formula; case; method; remark; harmonic free energy of adsorption at 10 Pa (200 °C) [eV]; harmonic free energy of adsorption at 10 Pa (300 °C) [eV]; harmonic free energy of adsorption at 10 Pa (400 °C) [eV]
NiCl2 adsorbed on Al-terminated NiAl(100); -; RPBE//rev-vdW-DF2; the same calculation in rev-vdW-DF2 missed its lab check on binding energies; -3.13; -2.86; -2.60
Al(CH3CH(CH2)CH3)3 adsorbed on Al/Cu-terminated η2-CuAl(001) (axes b < c < a); -; rev-vdW-DF2; "this method missed its lab check on binding energies; a pose with a barely broken bond is lower; some starts fell apart, so it may be short-lived"; -0.08; 0.22; 0.52
HBr adsorbed on Si/Ti-terminated C54-TiSi2(131) (axes a < b < c); -; r²SCAN+rVV10//rev-vdW-DF2; "the same calculation in rev-vdW-DF2 missed its lab check on binding energies; some starts fell apart, so it may be short-lived"; 0.30; 0.51; 0.71
Al(CH3CH(CH2)CH3)2(acac) adsorbed on Al/Cu-terminated θ-CuAl2(101); acac: acetylacetonate; optB88-vdW//rev-vdW-DF2; the same calculation in rev-vdW-DF2 missed its lab check on binding energies; 0.21; 0.55; 0.89